Calculated properties

Calculations on Mn2Co2GeSi in P1 with r²SCAN yield a compression modulus of 157 GPa.
Calculations on manganese(II) orthophosphate in No. 14 with r2SCAN+U yield a compression modulus of 90 GPa.
With r2SCAN+rVV10, we obtain for Ba3Sn2(BO3)3Br in C2221 a compression modulus of 48 GPa.
With r²SCAN, we obtain for TaPd2 in No. 139 a compression modulus of 225 GPa.